- a-SiO₂ with a surface OH coverage of 4.1 per nm², reaction C4H10O3P* + H2O → BuPO3H2 + OH* at a full inhibitor layer of butylphosphonic acid (bound by BuPO3H2 + OH* → PC4H10O3* + H2O; 3.4 per nm²), supercell area 1.45 nm², p_gas = 10 Pa: transition-state theory on ωB97M-V//r2SCAN+rVV10 (remark: r2SCAN+rVV10 missed its lab check on layers' densities and losses; one patch of a glass that a learned potential made; the loss may only thin the layer; the saddle covers only part of the step; the slab has a lower form; the top comes before the co-reactant splits) log10 of the net rate per site in s⁻¹, ignoring competing reactions (150 °C) -6.2, log10 of the net rate per site in s⁻¹, ignoring competing reactions (250 °C) -4.8, log10 of the net rate per site in s⁻¹, ignoring competing reactions (350 °C) -3.9, log10 of the net rate per site in s⁻¹, ignoring competing reactions (450 °C) -3.2
- bare ruthenium(0001), reaction Ru(dmbd)(CO)3 → Ru(dmbd)(CO)3* (between the inhibitors; Ru(dmbd)(CO)3 = tricarbonyl(2,3-dimethylbutadiene)ruthenium) at a full inhibitor layer of butanal (bound by butanal → C4H7O* + ½ H2; 3.8 per nm²), less one molecule per cell,, supercell area 1.57 nm², p_gas = 10 Pa: transition-state theory on rev-vdW-DF2//r2SCAN+rVV10 (remark: not checked against measurements; from a constrained structure, not a true saddle; the inhibitors move aside, over an unknown barrier; the top may be a constrained point on the way into the layer; with estimated vibrations) log10 of the net rate per site in s⁻¹, ignoring competing reactions (150 °C) -10.1, log10 of the net rate per site in s⁻¹, ignoring competing reactions (250 °C) -8.6, log10 of the net rate per site in s⁻¹, ignoring competing reactions (350 °C) -7.6
- amorphous Si3N4 with 4.3 NH2 and 4.3 NH per nm², carrying the product of N-H* + Ru(C6H6)(chd) → N-Ru(C6H6)(chd·H)*, reaction Ru(C6H6)(chd·H)* + H2 → RuH(C6H6)(chd·H)* + H* (with that H on an atom that held the fragment), supercell area 1.16 nm², p_gas = 10 Pa: transition-state theory on optB88-vdW//r2SCAN+rVV10 (remark: not checked against measurements; a lower path may exist; its edge-sharing tetrahedra may be unusually reactive; one patch of a glass that a learned potential made; the precursor's own reaction is doubtful; the product can fall back, so it assumes a further step that takes 1 s; the slab has a lower form; with estimated vibrations) log10 of the net rate per site in s⁻¹, ignoring competing reactions (150 °C) -6.6, log10 of the net rate per site in s⁻¹, ignoring competing reactions (250 °C) -7.4, log10 of the net rate per site in s⁻¹, ignoring competing reactions (350 °C) -8.0, log10 of the net rate per site in s⁻¹, ignoring competing reactions (450 °C) -8.4
- a-HfO₂ with a surface OH coverage of 6.7 per nm², reaction O-H* + WF6 → O-WF5* + HF, supercell area 1.19 nm², p_gas = 10 Pa: transition-state theory on ωB97M-V//r2SCAN+rVV10 (remark: r2SCAN+rVV10 missed its lab check on sticking probabilities; a higher saddle may lie on the way; a lower path may exist; includes a rearrangement of the surface; one patch of a glass that a learned potential made) log10 of the net rate per site in s⁻¹, ignoring competing reactions (150 °C) -1.6, log10 of the net rate per site in s⁻¹, ignoring competing reactions (250 °C) 1.2, log10 of the net rate per site in s⁻¹, ignoring competing reactions (350 °C) 3.0, log10 of the net rate per site in s⁻¹, ignoring competing reactions (450 °C) 3.9